Crystal	Space group	Method	Mean atomic volume [Å3/atom]
ordered In0.2Ga0.8P0.4As0.6	#119	HSE06 hybrid DFT	22.9
scandium titanium arsenide (Sc4TiAs5)	#87	PET-OMat-S (machine-learned potential)	19.9
lanthanum copper silicide (LaCu2Si2)	#69	r2SCAN meta-GGA	17.0
niobium copper arsenide (Nb6CuAs2)	#189	HSE06 hybrid DFT	16.6
AsCdPbSb	#24	AM05	32.9
NbMo3C4	Fmm2	r2SCAN meta-GGA	10.6
ordered AlP0.25As0.5Sb0.25	#82	r2SCAN meta-GGA	23.7
PtPd3Ni4 intermetallic	#139	DFT (PBEsol)	12.7
FePd2Au	P4/mmm	DFT (PBEsol)	14.5
CaSc4Pd5	P4/mmm	r2SCAN meta-GGA	18.7
lutetium hafnium nitride (Lu3HfN4)	#65	DFT (PBEsol)	12.5
lithium copper silver chloride (LiCuAg2Cl4)	#121	r2SCAN meta-GGA	22.8